Simulation summary

At the an optimally tuned hybrid (PBE-based) level, Ca<sub>7</sub>Cd<sub>2</sub>Se<sub>3</sub>S<sub>6</sub> (P-3m1) shows a tuned short-range exact-exchange mixing parameter of 26.6 % and a spread Ω of the Wannier function used in the optimal tuning of 3.15 Å².

According to an optimally tuned hybrid (PBE-based), ordered Hf<sub>0.75</sub>Zr<sub>0.25</sub>O<sub>2</sub> (P1) has a tuned short-range exact-exchange mixing parameter of 26.6 % and a spread Ω of the Wannier function used in the optimal tuning of 1.07 Å².

According to an optimally tuned hybrid (PBE-based), Li2CdSiTe2S2 (C2) has a tuned short-range exact-exchange mixing parameter of 36.9 % and a spread Ω of the Wannier function used in the optimal tuning of 2.88 Å².

At the an optimally tuned hybrid (PBE-based) level, ZnHfN<sub>2</sub> (P3m1) shows a tuned short-range exact-exchange mixing parameter of 19.2 % and a spread Ω of the Wannier function used in the optimal tuning of 1.79 Å².